MACE-MPA-0 (machine-learned potential) predicts that a Hf_i^{0} center in Hf4C3N (space group Pm-3m, no. 221) (32-atom supercell, referenced to the pure elements) has a defect formation energy of 10.91 eV.